DFT results

MS-B86bl gives neutral antisite sulfur on the phosphorus sublattice in monoclinic Na2KPO3S [Cm] (vs. pure elements, 32 atoms/cell) (remark: doubtful: it includes the strain energy of another functional's geometry) a formation energy of 5.0 eV.
HSE06 predicts that a neutral palladium monovacancy (site 3 of 3) in tetragonal Pd4ScLa2Si3 [P-4m2] (vs. pure elements, 30 atoms/cell) (remark: doubtful: it includes the strain energy of another functional's geometry) has a formation energy of 2.5 eV.